First-principles data

r²SCAN run on TiPt12Ga3 [P4/mmm] finished: ε_2^inter(0.5 eV) = 25, ε_2^inter(0.75 eV) = 28, ε_2^inter(1 eV) = 29, ε_2^inter(1.25 eV) = 36, ε_2^inter(1.5 eV) = 30, ε_2^inter(2 eV) = 38
r²SCAN run on CuPtSc2 [P4/mmm, #123] finished: ε_2^inter(0.5 eV) = 47, ε_2^inter(0.75 eV) = 24, ε_2^inter(1 eV) = 15, ε_2^inter(1.25 eV) = 10, ε_2^inter(1.5 eV) = 10, ε_2^inter(2 eV) = 7.6
r2SCAN+rVV10 run on ScAuTe2 [Amm2, #38] finished: ε_2^inter(3 eV) = 12, ε_2^inter(5 eV) = 6.9
r²SCAN run on GaMn2Zr3 [P4/mmm, #123] finished: ε_2^inter(0.5 eV) = 59, ε_2^inter(0.75 eV) = 46, ε_2^inter(1 eV) = 40, ε_2^inter(1.25 eV) = 34, ε_2^inter(1.5 eV) = 39, ε_2^inter(2 eV) = 25
r2SCAN+rVV10 run on PtTa2S6 [C2/m, #12] finished: ε_2^inter(0.5 eV) = 11, ε_2^inter(0.75 eV) = 6.6, ε_2^inter(1 eV) = 2.7, ε_2^inter(1.25 eV) = 2.1, ε_2^inter(1.5 eV) = 2.7, ε_2^inter(2 eV) = 3.8
r²SCAN run on Pd4CaP2 [Cmmm, #65] finished: ε_2^inter(3 eV) = 10, ε_2^inter(5 eV) = 4.3
r²SCAN run on PdAl6Si2 [P-62m] finished: ε_2^inter(0.5 eV) = 58, ε_2^inter(0.75 eV) = 50, ε_2^inter(1 eV) = 40, ε_2^inter(1.25 eV) = 38, ε_2^inter(1.5 eV) = 44, ε_2^inter(2 eV) = 51
r²SCAN run on LaCuAl4Ge2 [R-3m] finished: ε_2^inter(3 eV) = 17, ε_2^inter(5 eV) = 8.1
r²SCAN run on Bi2SnPd8 [C2/m, #12] finished: ε_2^inter(3 eV) = 10, ε_2^inter(5 eV) = 6.7
r²SCAN run on CeRh2Si2 [I4/mmm] finished: ε_2^inter(0.5 eV) = 55, ε_2^inter(0.75 eV) = 46, ε_2^inter(1 eV) = 35, ε_2^inter(1.25 eV) = 40, ε_2^inter(1.5 eV) = 31, ε_2^inter(2 eV) = 18
r²SCAN run on AlGaCuLa [R3m, #160] finished: ε_2^inter(0.5 eV) = 47, ε_2^inter(0.75 eV) = 26, ε_2^inter(1 eV) = 18, ε_2^inter(1.25 eV) = 16, ε_2^inter(1.5 eV) = 12, ε_2^inter(2 eV) = 15
r²SCAN run on ZrHfCTe [R3m, #160] finished: ε_2^inter(0.5 eV) = 12, ε_2^inter(0.75 eV) = 33, ε_2^inter(1 eV) = 29, ε_2^inter(1.25 eV) = 24, ε_2^inter(1.5 eV) = 19, ε_2^inter(2 eV) = 14
r²SCAN run on ZrTaAu [P4/nmm] finished: ε_2^inter(0.5 eV) = 48, ε_2^inter(0.75 eV) = 32, ε_2^inter(1 eV) = 21, ε_2^inter(1.25 eV) = 21, ε_2^inter(1.5 eV) = 21, ε_2^inter(2 eV) = 18
r²SCAN run on Hg2Cs [Imma, #74] finished: ε_2^inter(0.5 eV) = 21, ε_2^inter(0.75 eV) = 14, ε_2^inter(1 eV) = 11, ε_2^inter(1.25 eV) = 7.7, ε_2^inter(1.5 eV) = 4.3, ε_2^inter(2 eV) = 3.3
r²SCAN run on YRh2GeSi [I4mm] finished: ε_2^inter(0.5 eV) = 45, ε_2^inter(0.75 eV) = 40, ε_2^inter(1 eV) = 32, ε_2^inter(1.25 eV) = 24, ε_2^inter(1.5 eV) = 21, ε_2^inter(2 eV) = 16
r²SCAN run on MnCr3 [P4/mmm, #123] finished: ε_2^inter(3 eV) = 19, ε_2^inter(5 eV) = 11
r²SCAN run on W2Ta [Fmmm, #69] finished: ε_2^inter(0.5 eV) = 51, ε_2^inter(0.75 eV) = 38, ε_2^inter(1 eV) = 28, ε_2^inter(1.25 eV) = 28, ε_2^inter(1.5 eV) = 28, ε_2^inter(2 eV) = 22
r²SCAN run on Sc2ZrRu3 [P4/mmm] finished: ε_2^inter(3 eV) = 16, ε_2^inter(5 eV) = 12
r²SCAN run on InFeV6 [Pm-3, #200] finished: ε_2^inter(0.5 eV) = 111, ε_2^inter(0.75 eV) = 77, ε_2^inter(1 eV) = 74, ε_2^inter(1.25 eV) = 50, ε_2^inter(1.5 eV) = 44, ε_2^inter(2 eV) = 26
r²SCAN run on Pd4MgSrSb2 [R-3m, #166] finished: ε_2^inter(3 eV) = 6.3, ε_2^inter(5 eV) = 5.6
r²SCAN run on ZrNb2Si2 [P4/mbm] finished: ε_2^inter(0.5 eV) = 49, ε_2^inter(0.75 eV) = 46, ε_2^inter(1 eV) = 39, ε_2^inter(1.25 eV) = 37, ε_2^inter(1.5 eV) = 28, ε_2^inter(2 eV) = 22
r²SCAN run on Al4Zn9Ba [I4/mcm, #140] finished: ε_2^inter(3 eV) = 15, ε_2^inter(5 eV) = 3.6
r²SCAN run on ZrIrPtIn [I-4m2] finished: ε_2^inter(0.5 eV) = 48, ε_2^inter(0.75 eV) = 35, ε_2^inter(1 eV) = 31, ε_2^inter(1.25 eV) = 28, ε_2^inter(1.5 eV) = 25, ε_2^inter(2 eV) = 25
r²SCAN run on Pt2MgSi2 [C2/m, #12] finished: ε_2^inter(0.5 eV) = 17, ε_2^inter(0.75 eV) = 14, ε_2^inter(1 eV) = 17, ε_2^inter(1.25 eV) = 19, ε_2^inter(1.5 eV) = 19, ε_2^inter(2 eV) = 15
r²SCAN run on Zr2PtGe2 [P4/mbm] finished: ε_2^inter(3 eV) = 15, ε_2^inter(5 eV) = 11
r²SCAN run on PdNiCa2N [P4/mmm, #123] finished: ε_2^inter(3 eV) = 7.4, ε_2^inter(5 eV) = 3.0
r²SCAN run on Ta3RhS6 [P6_322, #182] finished: ε_2^inter(3 eV) = 11, ε_2^inter(5 eV) = 7.3
r2SCAN+U run on Pu2CeO4 [Fd-3m, #227] finished: ε_2^inter(0.5 eV) = 17, ε_2^inter(0.75 eV) = 13, ε_2^inter(1 eV) = 6.5, ε_2^inter(1.25 eV) = 3.0, ε_2^inter(1.5 eV) = 2.5, ε_2^inter(2 eV) = 3.9
r²SCAN run on Rh3PtGa4 [I4/mmm] finished: ε_2^inter(3 eV) = 11, ε_2^inter(5 eV) = 6.0
r²SCAN run on Al8IrSc2 [P4/mmm, #123] finished: ε_2^inter(0.5 eV) = 33, ε_2^inter(0.75 eV) = 26, ε_2^inter(1 eV) = 26, ε_2^inter(1.25 eV) = 35, ε_2^inter(1.5 eV) = 26, ε_2^inter(2 eV) = 26
r²SCAN run on Nb2CrMn [P4/mmm] finished: ε_2^inter(3 eV) = 28, ε_2^inter(5 eV) = 19
r²SCAN run on Ga3Ir4MgY2 [P-4m2, #115] finished: ε_2^inter(0.5 eV) = 50, ε_2^inter(0.75 eV) = 36, ε_2^inter(1 eV) = 26, ε_2^inter(1.25 eV) = 23, ε_2^inter(1.5 eV) = 23, ε_2^inter(2 eV) = 22